First-principles data

Al0.75Sc0.25N (wurtzite), La content 16.7% of cation sites, (0001) film, +1% biaxial strain, one Al28Sc12La8N48 SQS, single-domain by r²SCAN (remark: not checked against measurements) → e33 2.18 C/m2, e31 -0.58 C/m2, e15 -0.45 C/m2, e31,f -1.78 C/m2